First-principles data

| compound | space group | theory | calculated band gap Eg [eV] |
|---|---|---|---|
| ZnYSbTe | R3m, no. 160 | HSE06 hybrid DFT | 0.32 |
| Pb3Sb2Te6 | R-3m, no. 166 | HSE06 hybrid DFT | 0.71 |